First-principles data

compound & system & theory & remark & result \\
\hline
bare AlN(10$\bar{1}$0) surface & reacted W(CO)6 (split into C6O5W (on Al and N) and O (on Al)), at a coverage of 1.08/nm² & r2SCAN on r2SCAN+rVV10 geometries & other products may be lower & adsorption-induced vacuum level shift ΔE$_{vac}$ (relative to the surface without adsorbate) 0.43 eV \\
amorphous HfO2 with 6.7 OH per nm², then modified (added HF: 1.7 per nm²) & recoil ejection of HfF(OH) from the surface, kick along the outward normal to the group HfF(OH) as a whole, which has 4 Hf-O bonds to the surface and whose Hf lies 2.06 Å below the highest atom, 1.19 nm² cell at 0 K, one trajectory after a recoil of 10.69 eV, the departing fragment being the kicked atoms with any ligands that hung on them, less any that have broken away & r2SCAN molecular dynamics & may be off, as the trajectory didn't conserve energy well; a learned potential made the glass & surface-normal kinetic energy of the escaping fragment at 264.75 fs 0.74 eV; surface-normal kinetic energy of the escaping fragment at 343.86 fs 0.38 eV \\
bare β-Ga2O3(010) & surface Ga atom (bonded to 5 O, and to F of the adsorbate; 1.6 Å below the adsorbate-free surface's top heavy atom) beside reacted NF3 (split into NO (with O from the slab, with no bond to the surface) and 3 × F (on Ga)), coverage 0.73 per nm² & PBEsol ΔSCF on r2SCAN+rVV10 geometries & its lab check passed, but had no case like this; the surface is metastable, as it has a lower form; its calibration, in a metal, may not carry over; other products may be lower & Ga 2p3/2 core ionization energy (relative to the vacuum level of the surface with no adsorbate, calibrated using one experimental peak) 1123.38 eV \\
reaction Si2H6* → 2 SiH3* on Co/Si-terminated CoSi(100) precovered with 13.7 Si per nm² & supercell area of 1.17 nm² & harmonic transition-state theory on rev-vdW-DF2 & this method missed its lab check on clean surfaces' barriers & log10 of the forward rate constant in s⁻¹ at 200 °C 1.7; log10 of the forward rate constant in s⁻¹ at 300 °C 3.4; log10 of the forward rate constant in s⁻¹ at 400 °C 4.7; 300 °C reverse rate constant per site at unit coverages, log10(k/s⁻¹) -7.2; reactive sticking coefficient at 300 °C (log10) -8.3 \\
Be atom inserted into amorphous Ti$_{38}$B$_{25}$N$_{37}$ & relaxed from the largest voids, site-averaged & RPBE on r2SCAN geometries & the same calculation in r2SCAN missed its lab check; a learned potential made the glass; some hops end in hardly any well; single hops understate the barrier to diffusion & migration barrier of the lowest-energy single hop, relative to its starting site 1.07 eV; solution energy at the transition state of the lowest-barrier hop (bulk Be reference) 0.91 eV \\
near-interface Si-O bond in monoclinic HfO$_2$(001) on a-SiO$_2$ & 0.6 Å into the amorphous SiO2 from interface 1, total charge 0, reaction: Si-O + a free H atom → Si• + H-O & DFT (r2SCAN) & one path at one site in one model; the bonds that change differ from those named; only H's modes are counted, with one too many at the saddle; not checked against measurements & ZPE correction to E$_a$,fwd with ordinary hydrogen (protium) 0.057 eV; ZPE correction to E$_a$,fwd with D in place of H 0.040 eV; ZPE correction to the reverse activation energy (H) -0.230 eV; zero-point vibrational energy correction to the reverse activation barrier, deuterium isotope -0.163 eV; zero-point vibrational energy (ZPVE) correction to the energy of reaction, with H 0.287 eV; ZPE correction to the reaction energy (D) 0.203 eV \\
Ru(chd)(CO)$_3$* → Ru(cyclo[CH$_2$CHCHCHCHCH])(CO)$_3$* + H* on Ru(0001) with 3.8 CO nm⁻² preadsorbed & 1.59 nm² cell, chd: 1,3-cyclohexadiene & optB88-vdW//rev-vdW-DF2 & the same calculation in rev-vdW-DF2 missed its lab check on clean surfaces' barriers; it binds differently on the clean surface & change in transition-state energy from the clean surface, with both energies relative to the gas 0.37 eV \\
Si(100)(2×1) with 0.5 ML OH and 0.5 ML H paired on each dimer, with OH confined to one side of the row & surface Si atom (bonded to 2 Si, and to N and Co of the adsorbate; 1.5 Å below the adsorbate-free surface's top heavy atom) beside reacted Co(CO)3(NO) (turned into C3HCoNO4 (with H from the slab, on Si)), at a coverage of 0.85/nm² & r2SCAN+rVV10 & the surface is metastable, as it has a lower form; other products may be lower & shortest Si–Si bond 2.33 Å; maximum Si–Si bond length 2.36 Å; distance from surface Si to the bonded N atom of the adsorbate 1.79 Å; distance from surface Si to the bonded Co atom of the adsorbate 2.25 Å \\